r2SCAN+rVV10 gives LaZnSiSb (space group P21) an E_form of -0.65 eV/atom.

DFT-r2SCAN predicts that LaGaWO₆ (space group P2₁/c, no. 14) has an E_form of -2.68 eV/atom.

DFT-r2SCAN predicts that Gd2Mg2O5 (space group P-1) has an E_form of -3.21 eV/atom.

r2SCAN+rVV10 gives BNO₄ (space group P2₁/c, no. 14) an E_form of -1.15 eV/atom.

r2SCAN+U gives Zn8Fe2O11 (space group P2) an E_form of -1.59 eV/atom.

DFT-r2SCAN gives Sr₃ZrSe₅ (space group C2/m, no. 12) an E_form of -2.08 eV/atom.

DFT-r2SCAN gives AgHg₆InSi₄O₄F₂₄ (space group C2, no. 5) (spin-paired calculation) an E_form of -2.36 eV/atom.

DFT-r2SCAN gives Ca₄C₃ (space group C2/m, no. 12) an E_form of -0.12 eV/atom.

DFT-r2SCAN predicts that Fe₃Ni₂Cu₃ (space group P2/m, no. 10) has an E_form of 0.00 eV/atom.

DFT-r2SCAN gives Be₁₉SiO₂N₁₀ (space group P6₃/mmc, no. 194) an E_form of -1.10 eV/atom.

r2SCAN+rVV10 gives ruthenium diselenide (RuSe₂) (space group Pnnm, no. 58) (spin-paired calculation) an E_form of -0.53 eV/atom. When RuSe2 (Pa-3) is measured, the formation enthalpy is -175.3 kJ/mol (298.15 K, weighted average of second- and third-law evaluations, selenium vapour pressure).

DFT-r2SCAN predicts that Mg₂Fe₂O₅ (space group P3̄m1, no. 164) has an E_form of -2.19 eV/atom.

DFT-r2SCAN predicts that Ta₃CoB₄ (space group I4₁/amd, no. 141) has an E_form of -0.73 eV/atom.

DFT-r2SCAN gives Ba₃IrO₆ (space group C2/m, no. 12) an E_form of -2.23 eV/atom.

DFT-r2SCAN predicts that CaAlGe₃ (space group P3̄m1, no. 164) has an E_form of -0.40 eV/atom.

DFT-r2SCAN predicts that SrCu₂F₆ (space group Pbcn, no. 60) has an E_form of -2.63 eV/atom.

DFT-r2SCAN gives Co3SnSi (space group P-6m2) an E_form of -0.07 eV/atom.

DFT-r2SCAN predicts that InTiN2 (space group P3) has an E_form of -0.93 eV/atom.

DFT-r2SCAN gives ZnCr₂TiN₂ (space group P6₃/mmc, no. 194) an E_form of -0.90 eV/atom.

r2SCAN+rVV10 gives Ni₃CoV₄Te₈ (space group Pm, no. 6) an E_form of -0.38 eV/atom.

DFT-r2SCAN predicts that MgNb₄FeGa₁₈ (space group Cmmm, no. 65) has an E_form of -0.17 eV/atom.

DFT-HSE06 predicts that NaCaBiO₄ (space group P4₁22, no. 91) has an E_form of -1.68 eV/atom.

DFT-r2SCAN predicts that Cd₇CoCr₂₂S₄₀ (space group Cm, no. 8) has an E_form of -0.99 eV/atom.

DFT-r2SCAN predicts that ZrTi₂Nb₂N₅ (space group P6̄m2, no. 187) has an E_form of -1.67 eV/atom.

DFT-r2SCAN predicts that MgB2C6 (space group P-31m) has an E_form of -0.02 eV/atom.

r2SCAN+U predicts that YCoMnF₇ (space group Cc, no. 9) has an E_form of -3.36 eV/atom.

r2SCAN+U+rVV10 predicts that PbMnZrO₅ (space group R3̄, no. 148) has an E_form of -2.44 eV/atom.

DFT-r2SCAN predicts that MnPtS4 (space group Imma) has an E_form of -0.59 eV/atom.

DFT-r2SCAN gives Co₄Si₃ (space group Cmcm, no. 63) an E_form of -0.23 eV/atom.

DFT-r2SCAN predicts that CrGe₄ (space group I4/mmm, no. 139) has an E_form of 0.15 eV/atom.

r2SCAN+rVV10 gives Sc2Si5Sb3 (space group C2/m) an E_form of -0.38 eV/atom.

DFT-r2SCAN predicts that MnAl₂Ge₂ (space group P3̄m1, no. 164) has an E_form of 0.01 eV/atom.